First-principles data

DFT-r2SCAN gives the (100) surface of diamond cubic Si (space group Fd-3m) (ending in Si over Si, from the bulk band edges) an ionization energy of 5.2 eV. When the (100) surface of Si (Fd-3m) is measured, the ionisation energy is 5.3 eV (diamond, single crystal, (100) face, clean 2x1 reconstructed surface).

DFT-HSE06 predicts that the (010) surface of hydrazinium nickel sulfate (space group P-1) (H termination above O, from the bulk band edges) has an ionization energy of 7.3 eV.

DFT-HSE06 predicts that the (110) surface of Ag2InBS4 (space group I-4) (ending in AgBS2 over S, from the bulk band edges) has an ionization energy of 6.5 eV.

r2SCAN+rVV10 predicts that the (100) surface of Ba2P7Br (space group P21/m) (ending in Ba over Br, from the bulk band edges) has an ionization energy of 4.0 eV.

DFT-HSE06 gives the (210) surface of ordered Cd0.875Zn0.125Te (space group F-43m) (a half layer of Cd termination above Te, from the bulk band edges) an ionization energy of 5.8 eV.

DFT-HSE06 gives the (210) surface of YRbCs2F6 (space group Fm-3m) (F termination above RbYF2, from the bulk band edges) an ionization energy of 8.7 eV.

DFT-HSE06 gives the (112) surface of LaY(AsO4)2 (space group I-4) (ending in O over O, from the bulk band edges) an ionization energy of 8.6 eV.

DFT-HSE06 predicts that the (011) surface of SrGeOSe2 (space group P212121) (Sr termination above Se, from the bulk band edges) has an ionization energy of 4.8 eV.